organosilicate glass (SiCOH) in porous form (methyl:Si = 2:3, cell formula Si27C18O45H54), one Ar atom, at one cell's bottleneck, centred 2.94 Å from the nearest atom of the undisturbed glass, closest contact Ar to H 2.98 Å, at the transition state | r2SCAN+rVV10 (remark: the glass is a bond-switching model) | maximum guest harmonic frequency in the frozen-host approximation: 30 cm⁻¹
amorphous SiO2 of ordinary density, built by bond switching, one NH3 molecule, at one cell's bottleneck, in a ring of 9 Si and 9 O atoms, centred 2.46 Å from the nearest atom of the undisturbed glass, closest contact H to O 2.33 Å, at the transition state | r2SCAN+rVV10 (remark: the glass is a bond-switching model) | maximum guest harmonic frequency in the frozen-host approximation: 3570 cm⁻¹ | rigid-host harmonic frequency ω of guest mode 2 (in descending order of frequency): 3560 cm⁻¹ | 3rd highest harmonic vibrational wavenumber of the guest in the rigid glass: 3450 cm⁻¹ | guest harm. vib. freq. (4th highest, glass fixed): 1660 cm⁻¹ | guest harm. vib. freq. (5th highest, glass fixed): 1640 cm⁻¹ | guest harm. vib. freq. (6th highest, glass fixed): 1150 cm⁻¹